Simulation summary

We ran PBEsol+D4 on trigonal indium gallium arsenide InGa<sub>2</sub>As<sub>3</sub> (P3m1) and found that its V/N is 24.0 Å^3/atom.
When TaInSe2 (P-6m2) is calculated with PBEsol, the V/N is 23.0 Å^3/atom.
We ran PBE on hexagonal tantalum vanadium silicide Ta<sub>2</sub>V<sub>3</sub>Si (P6<sub>3</sub>/mmc) (+4.5% biaxial strain parallel to (0001)) and found that its V/N is 15.5 Å^3/atom.
When BaTiTe3 (P63/mmc) is calculated with r²SCAN, the V/N is 32.6 Å^3/atom.